First-principles data

## the reaction CH3CC* → CH2CC* + H* on Al/Ni-terminated NiAl(110)
optB88-vdW//rev-vdW-DF2 results
remark: not checked against measurements
surface reaction energy ΔE, each adsorbate in its own cell: 0.60 eV

## a-In–Ga–Zn–O with cation ratio In:Ga:Zn = 1:3:6, O atom (bonded to 1 In, 2 Ga and 1 Zn at 1.84 to 2.11 Å), quenched sample no. 3, free of defects
LAK on r²SCAN geometries results
remark: such values missed their lab check; a learned potential made the glass
C_Q(¹⁷O): 2.93 MHz

## amorphous InGaZnO4 of low density (4.75 g/cm³), In atom (bonded to 5 O at 2.03 to 2.30 Å), defect-free, quenched sample 1
DFT-r2SCAN results
remark: such values missed their lab check, which had only other elements; a learned potential made the glass
quadrupole coupling constant C_Q of ¹¹⁵In: -314 MHz
electric field gradient asymmetry parameter: 0.84

## amorphous Si3N4 with 4.3×10¹⁴ cm⁻² NH2 and 4.3×10¹⁴ cm⁻² NH, reaction N-H* + Ru(cymene)(chd) → N-Ru(chd)(cymene·H)* (Ru(cymene)(chd) = (1,3-cyclohexadiene)(p-cymene)ruthenium), surface cell area 1.16 nm², p = 10 Pa
transition-state theory on rev-vdW-DF2//r²SCAN+rVV10 results
remark: this method missed its lab check on sticking probabilities; a lower path may exist; crowded by its periodic images; its edge-sharing tetrahedra may be unusually reactive; one patch of a glass that a learned potential made; the saddle may be that of another motion; the slab has a lower form; with estimated vibrations
log10 of the forward rate constant from the adsorbed state (s⁻¹) at 250 °C: -2.2

## unsupported 3-cation-layer (001) slab cleaved from ferroelectric o-HfO2 (Pca21), P ∥ c, F⁻(ads) on the P+ face and substitutional F_O on the P− face, 1 of each per 26 Å² cell
r²SCAN+rVV10 results
remark: not checked against measurements; the k-mesh can miss a band edge
ionization energy at the positive polar face: 6.12 eV
ionisation potential at the negatively polarised face: 7.48 eV
electron affinity (EA) on the face with positive polarisation charge: 2.41 eV
E_vac − E_CBM at the negative polar face: 3.77 eV
theoretical Eg (counting any surface states): 3.71 eV

## addition MoOCl3(g) + NH3(g) → Mo(NH2)(OH)Cl3(g)
ωB97M-V//ωB97X-D3(BJ) results
remark: not checked against measurements
enthalpy barrier at 298 K with respect to the free reactants on the doublet potential energy surface: 98.5 kJ mol⁻¹

## the gas-phase dissociative ionization e⁻ + Ga(OH)3 → Ga(OH)2⁺ + OH + 2 e⁻
CCSD(T)//ωB97X-D3(BJ) results
remark: not checked against measurements
thermochemical onset at 0 K: 12.22 eV

## wurtzite Al0.67Sc0.33N with 16.7% Ga on the cation sublattice, (0001) film, -1% biaxial strain, one Al24Sc16Ga8N48 SQS
DFT-PBEsol results
remark: not checked against measurements
static dielectric constant perpendicular to c at fixed strain: 10.18
static dielectric constant parallel to c at constant strain, ε∥^S: 13.08

## SiCl2I* dissociation to SiClI* + Cl* on the NiSi(111) surface exposing both Ni and Si
harmonic transition-state theory on optB88-vdW//rev-vdW-DF2 results
remark: the same calculation in rev-vdW-DF2 missed its lab check on barriers; the surface itself rearranges; a bond is so stretched that an adsorbate may be little more than its pieces
log₁₀(k_−1/s⁻¹), reverse step, per site with θ = 1 for each reacting adsorbate, T = 300 °C: 5.5

## titanium (Ti) (P63/mmc, #194), N interstitial (N_{i}), p(NH3) = p(H2) = 1 bar, assuming no compound formation
RPBE on rescaled r²SCAN geometries results
remark: the same calculation in r2SCAN missed its lab check on heats of solution; beyond the dilute limit, so only a formal value
common logarithm of the equilibrium N-to-host atom ratio in solid solution at 100 °C: 40.1
common logarithm of the equilibrium N-to-host atom ratio in solid solution at 400 °C: 22.7
common logarithm of the equilibrium N-to-host atom ratio in solid solution at 800 °C: 14.9

## tetragonal HfO2:Al,V (P42/nmc, 6.25% Al and 6.25% V relative to all cations), fully relaxed, single Hf28Al2V2O64 SQS
DFT-PBEsol results
remark: the same calculation in r2SCAN+rVV10 missed its lab check; the tetragonal cell is distorted, and is tetragonal only on average
εr^S (static, mean): 33.9
lowest principal clamped static permittivity ε^S: 20.5
second-largest principal static permittivity at constant strain: 39.1
largest principal static relative permittivity ε^S: 42.2

## tetragonal (P42/nmc) HfO2 with Sn on 6.25% of the cation sites, stress-free, one quasi-random Hf30Sn2O64 cell
r²SCAN+rVV10 results
mean Born effective charge on Sn atoms: 4.36 e
mean Born effective charge on Hf atoms: 5.24 e
mean Born effective charge on O atoms: -2.59 e

## AlN(0001) fully covered by NH2 and NH3 in a 3:1 ratio, one per top Al site, reaction N-H* + MoO2Cl2 → N-MoOCl2(OH)*, 1.00 nm² supercell
rev-vdW-DF2//r²SCAN+rVV10 results
remark: r2SCAN+rVV10 missed its lab check on barriers; a higher saddle may lie on the way; other bonds change too; the polar slab has an unscreened field
ΔE‡ relative to the separated reactants: -0.25 eV

## rutile tin dioxide, complex formed by an O vacancy defect and a H interstitial (Vac_{O}–H_{i}), charge +1, C2v symmetry, atom: the defect's H, with 3 Sn and 1 O as neighbours
DFT-r2SCAN results
remark: the H fills the vacancy
ωE (stiffest axis, all other atoms clamped): 1053 cm⁻¹
middle principal Einstein frequency of the atom with the rest of the lattice held fixed: 819 cm⁻¹
single-atom vibrational frequency in the softest direction with all other atoms frozen: 784 cm⁻¹

## the gas-phase dissociation GaCl2(AsH3) → GaCl(AsH3) + Cl
r²SCAN-D4//ωB97X-D3(BJ) results
remark: not checked against measurements
bond dissociation energy at 0 K: 2.51 eV

## gaseous SiCl2(OSiMe3), name: dichloro(trimethylsiloxo)silicon
ωB97X-D3(BJ) results
Si–Cl interatomic distance (central atom to ligand): 2.057 angstrom
Si–O interatomic distance (central atom to ligand): 1.605 angstrom
Cl-Si-Cl angle (at the central atom): 107 degrees
Cl-Si-O angle (at the central atom): 110 degrees

## SiH3 adsorbed on Si-terminated C54-TiSi2(111) precovered with 8.8 Br per nm², 1.36 nm² cell
rev-vdW-DF2 results
remark: this method missed its lab check on clean surfaces; the surface itself rearranges; an adsorbed state may be short-lived; the layer has a lower arrangement that the search missed; the search may have missed a lower arrangement of the layer; may include a further rebuilding of the surface; the layer is metastable
E_f (vs. SiH4(g), H2(g)): 0.33 eV
shift in adsorption energy vs. the clean surface (positive if weaker): 0.73 eV

## OSG network (SiCOH) of composition Si27C18O45H54 with 1.5 silicon atoms per CH3 group, reaction Si-O + HBr → Si-Br + H-O of one molecule with one Si-O bond, attack on Si bonded to 3 O and 1 C, cleaving one 1.65 Å bond to O that bridges 2 Si at 127°, site chosen for low TS energy
r²SCAN+rVV10 results
remark: this method missed its lab check on reaction energies; the glass is a bond-switching model
Gibbs free energy of reaction at 25 °C with each gas at 1 bar: 0.64 eV
Gibbs free energy of reaction at 400 °C with each gas at 1 bar: 1.19 eV
Gibbs free energy of reaction at 900 °C with each gas at 1 bar: 1.87 eV

## a shorted capacitor of tetragonal (P4mm) BaTiO3 (001) between SrO-ended SrRuO3(001) electrodes, 21 cation planes thick, ending in TiO2, cubic perovskite SrRuO3 strained to fit the film, abrupt single-domain model
TASK on r²SCAN+rVV10 geometries results
remark: the same calculation in r2SCAN+rVV10 missed its lab check; includes any change in the interface's bonding
ferroelectric modulation of the electron barrier height (polarisation away from minus towards the electrode): 0.96 eV

## the gas-phase dissociation Zr(OtBu)4⁻ → Zr(OtBu)3 + OtBu⁻
ωB97M-V//ωB97X-D3(BJ) results
remark: not checked against measurements; the ion is at best metastable
D(0 K): 2.86 eV

## SiHBr3 surface species on a NbSi2(10-12) slab with silicon termination
detailed balance with unit sticking on optB88-vdW//rev-vdW-DF2 results
remark: the same calculation in rev-vdW-DF2 missed its lab check on binding energies; some starts fell apart, so it may be short-lived
log₁₀ of the desorption rate coefficient in s⁻¹ at 200 °C: 11.2
log₁₀ of the desorption rate coefficient in s⁻¹ at 300 °C: 12.1
log₁₀ of the desorption rate coefficient in s⁻¹ at 400 °C: 12.7

## gas-phase dissociation Bi(NMe2)2 → Bi(NMe2) + NMe2
B2GP-PLYP-D3(BJ)//ωB97X-D3(BJ) results
remark: not checked against measurements; a ground state's spin is unsure
bond dissociation energy at 0 K: 1.47 eV

## clean (0001) facet of Ru, reaction Ru(EtCp)2 → C14H17Ru* + H* (by C-H scission; Ru(EtCp)2 = bis(ethylcyclopentadienyl)ruthenium) at a full inhibitor layer of 2,2,6,6-tetramethyl-3,5-heptanedione (enol) (bound by Hthd → C11H19O2* + ½ H2; 1.9 per nm²), 1.57 nm² supercell
r²SCAN+rVV10 results
remark: an unconfirmed saddle
Bader charge on the reacting C atom in the transition state: -0.17 e
Bader charge on the reacting H atom in the transition state: -0.09 e

## the aqueous cleavage of the Si-N bond of Si(NH2)3-NHSiH3 (a cluster model of silicon nitride) by F⁻, 3 further explicit waters, etchant at 1 mol/L, associative path
PBE0-D3(BJ)/SMD//B3LYP-D4 results
remark: this method missed its lab check; the change with temperature is unreliable; ωB97M-V's Si-N barriers are far below those from measured etch rates
log10 of the per-bond transition state theory rate in s⁻¹ at 80 °C in 1 M etchant: -1.5

## SiH3 adsorbed on Cu(111), surface cell area 0.9 nm²
optB88-vdW//rev-vdW-DF2 results
ΔEf per adsorbate at 7.8 nm^-2 vs. SiH4(g) and H2(g), mean: -0.20 eV

## an O vacancy with added NH near the interface of amorphous SiO2 on amorphous InGaZnO4 (model 2), 5.7 Å into the amorphous SiO2 from interface 2
HISS results
remark: one site in one model; not checked against measurements
binding energy (positive if bound) relative to a free NH radical, charge 0 before and after: 7.21 eV
Eb vs. free NH radical (EF = E_VBM of a-InGaZnO4, positive if bound): 1.06 eV
E_bind relative to a free NH radical (EF = EV + Eg/2 in amorphous InGaZnO4, positive if exothermic): 4.61 eV
energy needed to detach the bound NH as a free radical when the Fermi level lies at the conduction band minimum (CBM) of amorphous InGaZnO4: 7.21 eV

## reaction InF(OH)2(g) → InF(OH)(g) + OH(g)
r²SCAN-D4//ωB97X-D3(BJ) results
remark: not checked against measurements
bond dissociation energy at 0 K: 3.30 eV

## TiO2 (anatase, clean (101) surface), reaction SiMe3(NMe2) → SiMe3* + NMe2* (dissociative adsorption), 1.16 nm² surface cell
r²SCAN+rVV10 results
remark: not checked against measurements
pre-reaction adsorption energy, negative when bound: -1.25 eV
energy of reaction, from isolated reactants to product: -1.32 eV

## isolated neutral Zn–Se atom pair, lowest electronic state found, relative to the separated-atom limit
scalar-relativistic MP2 results
remark: not checked against measurements
pair interaction energy at an interatomic distance of 0.8 Å: 298.6 eV
pair interaction energy at an interatomic distance of 0.9 Å: 171.6 eV
pair interaction energy at an interatomic distance of 1 Å: 102.4 eV
pair interaction energy at an interatomic distance of 1.1 Å: 62.89 eV
pair interaction energy at an interatomic distance of 1.2 Å: 39.15 eV
pair interaction energy at an interatomic distance of 1.3 Å: 24.29 eV

## gas-phase dissociation AlCl(NEtMe) → AlCl + NEtMe
CCSD(T)//ωB97X-D3(BJ) results
remark: not checked against measurements
bond dissociation energy at 0 K: 1.89 eV

## Ti2CN (I41/amd, #141), Si incorporated on the Ti sublattice (SiTi), ordered alloy
PBEsol on r²SCAN geometries results
remark: not checked against measurements
Si impurity formation energy, referenced to bulk Si and bulk Ti: 3.66 eV

## the gas-phase ion-pair formation e⁻ + BH3(NH3) → BH2(NH3)⁺ + H⁻ + e⁻
CCSD(T)//ωB97X-D3(BJ) results
remark: not checked against measurements
thermochemical onset at 0 K: 9.22 eV